First-principles data

When Ga3Bi3Te4Se2 [P-1] is calculated with DFT (PBEsol) (remark: without LO-TO splitting), the highest optical phonon frequency at Γ is 126 cm⁻¹.
When Pb2HgSe2Te [P-3m1] is calculated with DFT-LDA (remark: without LO-TO splitting), the highest optical phonon frequency at Γ is 137 cm⁻¹.